F at the Σ5 (310)[001] symmetric tilt grain boundary in fcc Rh (interstitial, 1.09 solute atoms per nm²) was studied in LAK + Landauer transport (remark: the same calculation in r2SCAN missed its lab check on pure metals' clean boundaries; may not be converged), where its solute-induced increase in specific grain boundary resistance equals -0.018 fΩ m², its area-normalized resistance equals 0.484 fΩ m², its mean electron reflectivity equals 53.6 % and its Landauer conductance per unit cross-sectional area equals 1.106 ×10¹⁵ S/m².
the bcc Mo Σ9 (114)[1-10] symmetrical tilt grain boundary containing F (interstitial site, solute coverage 4.75 atoms/nm²) was studied in r2SCAN + Landauer transport (remark: this method missed its lab check on pure metals' clean boundaries), where its solute-induced increase in specific grain boundary resistance equals 0.356 fΩ m², its area-normalized resistance equals 1.25 fΩ m², its mean electron reflectivity equals 60.5 % and its Landauer conductance per unit cross-sectional area equals 0.4854 ×10¹⁵ S/m².
Within PBEsol + Landauer transport, the W-decorated (0001) Σ7 twist GB in HCP Ru (sitting substitutionally on Ru positions, solute excess counted as 0.75 solute atoms per nm²) (remark: the same calculation in r2SCAN missed its lab check on pure metals' clean boundaries; may not be converged) is found to have a solute-induced increase in specific grain boundary resistance of 0.013 fΩ m², an area-normalized resistance of 0.638 fΩ m², a mean electron reflectivity of 51.7 % and a Landauer conductance per unit cross-sectional area of 0.8099 ×10¹⁵ S/m².
interstitial N at the Σ5 (210)[001] symmetric tilt grain boundary in CsCl-type NiAl (1.36 solute atoms per nm²) was studied in LAK + Landauer transport (remark: the same calculation in r2SCAN missed its lab check on pure metals' clean boundaries; may not be converged), where its solute-induced increase in specific grain boundary resistance equals 0.117 fΩ m², its area-normalized resistance equals 0.969 fΩ m², its mean electron reflectivity equals 49.5 % and its Landauer conductance per unit cross-sectional area equals 0.5115 ×10¹⁵ S/m².
Within PBEsol + Landauer transport, H-doped Σ5 (310)[001] symmetric tilt grain boundary in fcc Cu (interstitial site, solute coverage 4.95 atoms/nm²) (remark: the same calculation in r2SCAN missed its lab check on pure metals' clean boundaries; may not be converged) is found to have a solute-induced increase in specific grain boundary resistance of 0.102 fΩ m², an area-normalized resistance of 0.253 fΩ m², a mean electron reflectivity of 22.5 % and a Landauer conductance per unit cross-sectional area of 0.8896 ×10¹⁵ S/m².
substitutional Sn on Al sites at the θ-CuAl$_2$ (101)[010] symmetric tilt boundary (solute concentration per unit boundary area: 1.08 nm⁻²) was studied in r2SCAN + Landauer transport (remark: this method missed its lab check on pure metals' clean boundaries; a lower structure of the clean boundary exists; may not be converged), where its solute-induced increase in specific grain boundary resistance equals 0.028 fΩ m², its area-normalized resistance equals 0.696 fΩ m², its mean electron reflectivity equals 40.5 % and its Landauer conductance per unit cross-sectional area equals 0.5811 ×10¹⁵ S/m².
Within PBEsol + Landauer transport, Mn-for-Si substitution at the (110) twin boundary of MnP-structure NiSi (solute concentration per unit boundary area: 2.94 nm⁻²) (remark: the same calculation in r2SCAN missed its lab check on pure metals' clean boundaries; what a magnetic solute adds depends strongly on the functional; may not be converged) is found to have a solute-induced increase in specific grain boundary resistance of 0.48 fΩ m², an area-normalized resistance of 1.62 fΩ m², a mean electron reflectivity of 50.0 % and a Landauer conductance per unit cross-sectional area of 0.3081 ×10¹⁵ S/m².
Cu_Sc substitution at the Σ5 (210)[001] STGB in Cu3Au-type Al$_3$Sc (solute concentration per unit boundary area: 0.89 nm⁻²) was studied in r2SCAN + Landauer transport (remark: this method missed its lab check on pure metals' clean boundaries; may not be converged), where its solute-induced increase in specific grain boundary resistance equals 0.18 fΩ m², its area-normalized resistance equals 1.72 fΩ m², its mean electron reflectivity equals 49.8 % and its Landauer conductance per unit cross-sectional area equals 0.2893 ×10¹⁵ S/m².
Within PBEsol + Landauer transport, C interstitial at the asymmetric Σ27 (1 -4 1)/(-11 -4 5) grain boundary in bcc W (θ = 35.4°) (site ranked 2 of 77 by stability with a machine-learned interatomic potential (1 = most stable), 0.78 solute atoms/nm²) (remark: the same calculation in r2SCAN missed its lab check on pure metals' clean boundaries) is found to have a solute-induced increase in specific grain boundary resistance of 0.109 fΩ m², an area-normalized resistance of 1.47 fΩ m², a R̄ (incident from (1 -4 1) grain) of 58.4 %, a R̄ (incident from (-11 -4 5) grain) of 57.6 % and a Landauer conductance per unit cross-sectional area of 0.3939 ×10¹⁵ S/m².
Within r2SCAN + Landauer transport, P-doped Σ5 (210)[001] symmetric tilt grain boundary in fcc Ir (sitting substitutionally on Ir positions, solute excess counted as 6.05 solute atoms per nm²) (remark: this method missed its lab check on pure metals' clean boundaries; the solute changed the boundary's structure; may not be converged) is found to have a solute-induced increase in specific grain boundary resistance of 0.387 fΩ m², an area-normalized resistance of 0.843 fΩ m², a mean electron reflectivity of 63.4 % and a Landauer conductance per unit cross-sectional area of 0.7517 ×10¹⁵ S/m².
Within PBEsol + Landauer transport, the Σ3 (111) symmetric tilt grain boundary about the [1-10] axis in CsCl-type RuAl, with Cl substituting for Al (solute concentration per unit boundary area: 6.49 nm⁻²) (remark: the same calculation in r2SCAN missed its lab check on pure metals' clean boundaries; the solute changed the boundary's structure; may not be converged) is found to have a solute-induced increase in specific grain boundary resistance of 0.46 fΩ m², an area-normalized resistance of 1.96 fΩ m², a mean electron reflectivity of 73.1 % and a Landauer conductance per unit cross-sectional area of 0.3726 ×10¹⁵ S/m².
Sn substituting for Co at the Σ11 (113)[1-10] symmetric tilt grain boundary in fluorite CoSi$_2$ (solute concentration per unit boundary area: 1.07 nm⁻²) was studied in PBEsol + Landauer transport (remark: the same calculation in r2SCAN missed its lab check on pure metals' clean boundaries; may not be converged), where its solute-induced increase in specific grain boundary resistance equals 0.47 fΩ m², its area-normalized resistance equals 2.34 fΩ m², its mean electron reflectivity equals 65.5 % and its Landauer conductance per unit cross-sectional area equals 0.2797 ×10¹⁵ S/m².
Within r2SCAN + Landauer transport, the C54 TiSi$_2$ (011) twin boundary with interstitial boron (0.88 solute atoms per nm², with a the shortest axis and c the longest) (remark: this method missed its lab check on pure metals' clean boundaries; may not be converged) is found to have a solute-induced increase in specific grain boundary resistance of 0.167 fΩ m², an area-normalized resistance of 0.993 fΩ m², a mean electron reflectivity of 37.8 % and a Landauer conductance per unit cross-sectional area of 0.3805 ×10¹⁵ S/m².
Within PBEsol + Landauer transport, a symmetric [1-10] tilt grain boundary on the (112) plane of C11b MoSi$_2$ containing S in place of Si (solute concentration per unit boundary area: 1.22 nm⁻²) (remark: the same calculation in r2SCAN missed its lab check on pure metals' clean boundaries; the functionals differ widely on the added resistance; may not be converged; sensitive to the cell, as the crystal has few channels) is found to have a solute-induced increase in specific grain boundary resistance of -0.1 fΩ m², an area-normalized resistance of 13.6 fΩ m², a mean electron reflectivity of 66.3 % and a Landauer conductance per unit cross-sectional area of 0.04862 ×10¹⁵ S/m².